Calculations on the reaction O-H* + Ru(EtCp)(dmpd) → O-Ru(EtCp)* + Hdmpd (Ru(EtCp)(dmpd) = (2,4-dimethylpentadienyl)(ethylcyclopentadienyl)ruthenium) at a full inhibitor layer of acetic acid (bound by AcOH + OH* → C2H3O2* + H2O; 3.4 per nm²), less one molecule per cell, on amorphous SiO2 with 4.1×10¹⁴ OH/cm² (lateral cell area 1.45 nm², under 10 Pa of gas) with transition-state theory on r2SCAN+rVV10 (remark: not checked against measurements; one patch of a glass that a learned potential made; the slab has a lower form; with estimated vibrations) yield an Arrhenius activation energy of the surface reaction starting from the adsorbed state at 250 °C of 1.35 eV, a log10 of the prefactor of the reaction from the adsorbed state in s⁻¹ at 250 °C of 13.6, a log10 of the first-order rate constant for reaction of the adsorbed species, in s⁻¹, at 250 °C of 0.6, a log10(k_rev/s⁻¹) at 250 °C of 4.2, an Ea,des of the gaseous product at 250 °C (Arrhenius) of 1.34 eV and a log10 of the attempt frequency for desorption of the volatile product in s⁻¹ at 250 °C of 19.6.